Computed values

film of W on BP (001) | r2SCAN with HSE06 band edges (remark: this method failed a lab check: a barrier's change between two contacts on one III–V crystal; this method failed a lab check: a barrier's change between two nitrides or other such compounds on Si or Ge) | electron barrier: 1.58 eV | hole barrier: 0.37 eV
Rh on In2AsP(001) | r2SCAN with HSE06 band edges (remark: this method failed a lab check: a barrier's change between two contacts on one III–V crystal; this method failed a lab check: a barrier's change between two nitrides or other such compounds on Si or Ge) | electron barrier: -0.12 eV | hole barrier: 0.87 eV
Fm-3m Ir2P(110) on Fd-3m La2Zr2O7(110) | r2SCAN+rVV10 with HSE06 band edges (remark: this method failed a lab check: a barrier's change between two metals on one substrate) | electron barrier: 2.29 eV | hole barrier: 3.25 eV
Sc (10$\bar{1}$0)/1L GaTe junction | r2SCAN+rVV10 with HSE06 band edges (remark: the sheet didn't stay whole; this method failed a lab check: a barrier's change between two contacts, against spectra) | electron barrier: 1.162 eV | hole barrier: 0.96 eV
LaCd (100) on CuInTe$_2$ (001) | r2SCAN+rVV10 with HSE06 band edges (remark: this method failed a lab check: a barrier's change between two metals on one substrate) | electron barrier: 0.41 eV | hole barrier: 0.42 eV
Bi (0001) deposited on matlockite-structured LaOBr (001) | r2SCAN+rVV10 with HSE06 band edges | electron barrier: 1.79 eV
film of LaPd$_3$ on AlGaN$_2$ (000$\bar{1}$) | r2SCAN with HSE06 band edges (remark: this method failed its lab check) | electron barrier: 2.42 eV | hole barrier: 1.76 eV
AlN$_{0.27}$O$_{1.09}$ gate dielectric on 4H-SiC | r2SCAN with hybrid band edges (remark: a learned potential made the glass; this method failed a lab check: barrier for electrons) | electron barrier: 0.605 eV
V$_2$AlC (0001) on NbRuSb (110) | r2SCAN+rVV10 with HSE06 band edges (remark: this method failed a lab check: a barrier's change between two metals on one substrate) | electron barrier: 0.36 eV | hole barrier: 0.64 eV
film of V$_3$Sn on Si (111) | r2SCAN with HSE06 band edges (remark: this method failed its lab check) | electron barrier: 0.24 eV | hole barrier: 0.88 eV
P4/nmm HfSiS(001) on Cm InGa3N4(010) [wurtzite (11-20)] | r2SCAN+rVV10 with HSE06 band edges (remark: this method failed a lab check: a barrier's change between two metals on one substrate) | electron barrier: 0.96 eV | hole barrier: 1.23 eV
Sn (100) deposited on rock salt-structured KBr (110) | r2SCAN+rVV10 with HSE06 band edges | electron barrier: 2.51 eV
film of RhO$_2$ on InP (001) | r2SCAN with HSE06 band edges (remark: this method failed its lab check) | electron barrier: -0.03 eV | hole barrier: 1.37 eV
ZrN (100)/1L GeSe junction | r2SCAN+rVV10 with HSE06 band edges (remark: this method failed a lab check: a barrier's change between two contacts, against spectra) | electron barrier: 0.199 eV | hole barrier: 1.671 eV
CoSi (110) on Dy$_2$O$_3$ (110) | r2SCAN+rVV10 with HSE06 band edges (remark: this method failed a lab check: a barrier's change between two metals on one substrate; 4f levels left out) | electron barrier: 1.62 eV | hole barrier: 3.87 eV
film of CoZn$_{13}$ on diamond (001) | r2SCAN with HSE06 band edges (remark: this method failed its lab check) | electron barrier: 4.79 eV | hole barrier: 0.50 eV
Ag on c-BN(110) | r2SCAN with HSE06 band edges (remark: this method failed its lab check) | electron barrier: 1.86 eV | hole barrier: 3.93 eV
Pt (001) deposited on wolframite-structured MgWO$_4$ ($\bar{1}$11) | r2SCAN+rVV10 with HSE06 band edges | electron barrier: 1.58 eV
P63/mmc Cr2AlC(0001) on P63/mmc InSe(0001) | r2SCAN+rVV10 with HSE06 band edges (remark: this method failed a lab check: a barrier's change between two metals on one substrate) | electron barrier: 0.77 eV | hole barrier: 0.35 eV
Fe (110) deposited on Hf-terminated orthorhombic perovskite-structured SrHfO$_3$ (101) | r2SCAN+rVV10 with HSE06 band edges | electron barrier: 2.48 eV
Bi (0001) on MoO$_3$ (100) | r2SCAN+rVV10 with HSE06 band edges (remark: this method failed a lab check: a barrier's change between two metals on one substrate) | electron barrier: 0.29 eV | hole barrier: 2.91 eV
AlLaO$_3$ gate dielectric on Ga$_2$AsSb | r2SCAN with hybrid band edges (remark: a learned potential made the glass; this method failed its lab check) | electron barrier: 2.768 eV | hole barrier: 2.972 eV
CuZn(110) on Li2SiO3(100) (lithium metasilicate structure) | r2SCAN+rVV10 with HSE06 band edges | electron barrier: 3.32 eV
film of Ga on SiGe (001) | r2SCAN with HSE06 band edges | electron barrier: 0.87 eV | hole barrier: 0.17 eV
Ru(0001) on ZrO2(101) (tetragonal zirconia structure) | r2SCAN+rVV10 with HSE06 band edges | electron barrier: 1.78 eV
I41/amd Sn(101) on Fd-3m Si(111) | r2SCAN+rVV10 with HSE06 band edges (remark: this method failed a lab check: a barrier's change between two metals on one substrate) | electron barrier: 0.72 eV | hole barrier: 0.40 eV [lab value: Sn on Si: Schottky barrier for electrons 0.58 eV (100 to 200 K, n-type, polycrystalline contact, (111) and (100) faces, C-V)]
Mo in place of Ti at the interface of C54-TiSi2(111) on Si(001), 1.12×10¹⁴ per cm² | r²SCAN (remark: an idealized interface; this method failed its lab check) | electron barrier: 0.32 eV | hole barrier: 0.46 eV
film of YIr$_2$ on 4H-SiC (000$\bar{1}$) | r2SCAN with HSE06 band edges (remark: this method failed its lab check) | electron barrier: 1.25 eV | hole barrier: 1.89 eV
film of LaCu$_2$ on β-Ga$_2$O$_3$ (100) | r2SCAN with HSE06 band edges (remark: this method failed its lab check) | electron barrier: 0.11 eV | hole barrier: 4.08 eV
Au (001) deposited on fluorite-structured BaF$_2$ (111) | r2SCAN+rVV10 with HSE06 band edges | electron barrier: 4.35 eV
ScSi on AlGaAs2(001) | r2SCAN with HSE06 band edges (remark: this method failed a lab check: a barrier's change between two contacts on one III–V crystal; this method failed a lab check: a barrier's change between two nitrides or other such compounds on Si or Ge) | electron barrier: 0.58 eV | hole barrier: 1.16 eV
Hf$_2$Te (100) on Ag$_2$SO$_4$ (001) | r2SCAN+rVV10 with HSE06 band edges (remark: this method failed a lab check: a barrier's change between two metals on one substrate) | electron barrier: 0.72 eV | hole barrier: 2.45 eV